Simulation summary

When the reaction Ga* + 3 F* + CH4(g) → Ga vacancy + GaF2(CH3)(g) + HF(g) at a top Ga atom (originally bonded to 5 F) on amorphous GaF$_3$ (cell area 1.39 nm²) is calculated with rev-vdW-DF2//r2SCAN+rVV10 (remark: r2SCAN+rVV10 missed its lab check on which materials etch; one site of one small amorphous model), the overall reaction energy, normalized per atom removed is 2.92 eV.